First-principles data

compound, space group, case, theory, remark, result
MgP3SbSn2Zn, #1, -, PBE0, -, calculated band gap 1.88 eV
AuAg3, I4/mmm, "-3% biaxial strain in the (001) plane, other dimensions held", EAM (force field), -, lowest optical phonon at the zone centre (negative if imaginary) 112.1 cm⁻¹
HfNiPb, F-43m, -, rSCAN, -, volume 19.4 Å³ per atom
AuCu3Pd2, #123, -, r²SCAN, -, "resistivity times mean free path, ρλ (along c) 14.42 10⁻¹⁶ Ω m²"
N2Ta3, #167, -, MACE-MPA-0 (machine-learned potential), -, lowest optical phonon at the zone centre (negative if imaginary) 88.98 cm⁻¹
AsIn3P2Te3Zn3, #8, -, HISS, -, hole mass (harmonic mean over directions) 0.205 m_e; shear modulus (Hill average) 31.23 GPa; Young's modulus (Hill average) 80.07 GPa; highest zone-centre vibration of the computed cell 343.4 cm⁻¹; energy of mixing from ZnInAsTe and ZnInPTe in the R3m structure 0.041 meV/atom; Poisson's ratio (Hill average) 0.282
Pb2Sn4TeSe5, C2, -, HSE06, doubtful: it includes the strain energy of another functional's geometry, energy of mixing from PbSn2Te3 and PbSn2Se3 in the Immm structure -7.950 meV/atom
Pb4S3Se3Zn2, #156, -, PBEsol, -, volume 29.4 Å³ per atom
NaCl-type barium telluride, -, "biaxial ε_∥ = +3%, (110) plane", GW (G0W0 from PBE), -, calculated smallest direct gap 2.853 eV
Cu2Al, Cmmm, -, vdW-DF-C09, -, volume 12.4 Å³ per atom
SrZn2P, I-4m2, -, PBEsol, -, energy of formation -0.43 eV per atom
Ag2Nb, #191, -, r²SCAN, -, density of states within about 0.4 eV of the Fermi level 0.356 states/eV per atom; highest zone-centre vibration of the computed cell 216.8 cm⁻¹